Task: estimate the HISS result for an O vacancy near the interface of amorphous SiO2 on β-Ga2O3(010) (4.3 Å into the amorphous SiO2 from interface 1, at a site bonded to 2 Si) (remark: one site in one model; a metastable level in HSE06; a nearby site is lower; a lower state of another sort isn't counted; not converged with the cell's size; the same calculation in HSE06 missed its lab check).
Answer: (+2/+1) defect level above EV of β-Ga₂O₃ 3.96 eV

Q: What does hybrid DFT (HSE06) give for a complex of a substitutional N impurity at the O site and a substitutional Sn impurity at the Ga site (NO–SnGa) in monoclinic InGaZnO₄ [No. 10] (ordered-cation cell, O site, neighbours 2 Ga + 2 Zn, d_avg = 2.03 Å, M = 1 μB (q = +1), M = 0 μB (q = 0), metastable at q = 0)?
A: The trap level Et − Ev (+/0) is 1.36 eV and the trap depth Ec − Et (+/0) is 1.66 eV.

Q: What does DFT (r2SCAN) give for K in an interstitial position (Kᵢ) in wurtzite BeO (remark: a lower state may be missing)?
A: The unpaired electron number in the q = +1 state is 0.0, the unpaired electron number in the q = 0 state is 1 and the m_loc(K), q = 0, PAW-sphere projection is 0.00 μ_B.

Task: estimate the LAK ΔSCF on r²SCAN geometries result for a Zn atom (neighbours O at 1.95, 1.97, 2.06 and 2.08 Å; nearest metal Ga at 3.05 Å; 3.1 Å from the defect) at an O vacancy (charge +2; the missing O was bonded to 1 In, 1 Ga and 1 Zn; nearest metals Ga at 2.0 Å, Zn at 2.3 Å, In at 2.8 Å, Ga at 3.1 Å and Zn at 3.1 Å) in amorphous indium gallium zinc oxide with an atomic ratio of In:Ga:Zn = 1:4:1 (remark: not checked against measurements; a learned potential made the glass; includes a lasting rearrangement of the glass; without the cell's charged background, about 0.2 eV higher per unit of positive charge).
Answer: ΔBE(Zn 2p) relative to the Zn mean in the defect-free film 0.49 eV

Q: What does hybrid DFT (HSE06) give for a Zn atom (bonded to 4 O at 1.97 to 2.03 Å; 1.9 Å from the defect's centre; 4.1 Å into the amorphous InGaZnO4 from the interface) at an O vacancy (charge +2; 3.9 Å into the amorphous InGaZnO4 from the interface) in a stack of a-Al₂O₃ on a-InGaZnO₄ (remark: one small model of the interface; includes a wider rearrangement of the stack; an unsure alignment)?
A: The ground-state intrinsic atomic orbital charge q_IAO of Zn is 1.54 e.

Q: What does r²SCAN molecular dynamics give for one impact of a neutral 25 eV Ar atom on Cl/Ge(100)-(2×1) (two Cl per dimer, one on each atom) (normal incidence, aimed 0.1 Å from the highest Ge atom, on a line passing 0.70 Å from an Cl 2.0 Å above the top and 0.10 Å from an Ge at the top, slab at 0 K, depths below the host's highest atom, negative above it) (remark: one trajectory, not a mean)?
A: The potential energy gained by the system at time 41.6 fs is 1.98 eV, the potential energy gained by the system at time 57 fs is 5.57 eV, the potential energy gained by the system at time 92.3 fs is 9.16 eV, the potential energy gained by the system at time 128.6 fs is 14.35 eV, the potential energy gained by the system at time 209.6 fs is 16.07 eV and the potential energy gained by the system at time 251.6 fs is 15.13 eV.

Task: estimate the HISS result for a complex of a Ga-site vacancy and H in an interstitial position (V_Ga–Hᵢ) in beta-Ga₂O₃ [No. 12] (on Ga bonded to 4 O at 1.84 Å on average, magnetization 1 μB per cell at charge -1 and 0 μB per cell at charge -2, not the lowest-energy form at charge -2) (remark: such barriers missed their lab check, and real ones can be far lower).
Answer: classical e⁻ capture barrier (CCD curve crossing, q_initial = -1) 0.20 eV and Eb (Marcus), electron capture, q = -1 0.20 eV

Task: estimate the r²SCAN with half a core hole result for the mean spectrum of 8 random O atoms in amorphous GaZnO_x (Ga/Zn = 1/1) (undefected host, quenched structure no. 2, broadening width 1 eV, energies corrected to reproduce the experimental peak in ZnO) (remark: such values missed their lab check; a learned potential made the glass).
Answer: O K-edge absorption onset at a cross section of 0.25 Mb 532.27 eV, center of gravity of the O K-edge absorption from 528 to 548 eV 539.12 eV, X-ray absorption peak energy Ep (O K edge, 1st of 2 peaks) 534.7 eV and O K-edge photoabsorption peak location (no. 2 of 2) 537.2 eV